Q: What does BEEF-vdW against the same mixture give for Na2PdC2 [P-3m1] (compare: mixture)?
A: The formation energy from competing phases (BEEF-vdW) is 33 meV/atom.

Task: estimate the BEEF-vdW against the same mixture result for NaLiLu2O4 [No. 51] (compare: mixture).
Answer: formation energy from competing phases (BEEF-vdW) 26 meV/atom

Task: estimate the BEEF-vdW against the same mixture result for TaOsP [No. 62] (compare: mixture).
Answer: formation energy from competing phases (BEEF-vdW) 71 meV/atom

Q: What does BEEF-vdW against the same mixture give for Re3OsN [No. 186] (compare: mixture)?
A: The formation energy from competing phases (BEEF-vdW) is 22 meV/atom.